Calculated properties

| Compound | Space group | Case | Method | Remark | Result |
|---|---|---|---|---|---|
| Cu2ZrSi2 | I4/mmm, no. 139 | (100) surface plane, slab thickness = 11.2 Å | r2SCAN | - | calculated bandgap energy 0.00 eV |
| Cu4YMg | F-43m, no. 216 | neutral antisite Cu on the Y sublattice, supercell of 24 atoms | LDA | - | N(E) within ~0.4 eV of EF 0.466 states/eV per atom |
| CsSrBr3 | R-3 | (11-20) surface, 8.1 Å film | BLYP | - | E_vac − E_CBM 1.51 eV |
| PdMoTa2 | P4/mmm, no. 123 | Fe substituting for Mo, 1 out of 8 | r2SCAN+rVV10 | doubtful: it includes the strain energy of another functional's geometry | energy of substitution 0.85 eV |